Formula & Case & Method & Remark & Unsigned vacuum potential jump ΔV$_{vac}$ between opposite faces [eV] \\
\hline
freestanding (100)-oriented monoclinic HfO$_2$ (P21/c) thin film with a thickness of 6 cation layers & after adsorption of 1 H$_2$O per 27 Å² on each of the two surfaces & r2SCAN on r2SCAN+rVV10 geometries & not checked against measurements; sensitive to the arrangement of H & 0.00 \\
freestanding (010)-oriented monoclinic ZrO$_2$ (P21/c) thin film with a thickness of 6 cation layers & after adsorption of 1 H$_2$O per 27 Å² on each of the two surfaces & LDA on r2SCAN+rVV10 geometries & not checked against measurements; sensitive to the arrangement of H & 0.26 \\